Hf3ZrO8 (space group P1) was studied in r²SCAN, where its calculated band gap equals 4.7 eV.